Ti4NbIn3 in P4/mmm was studied in r2SCAN+rVV10, where its frequency of ⁹³Nb's highest NQR line equals 5.11 MHz.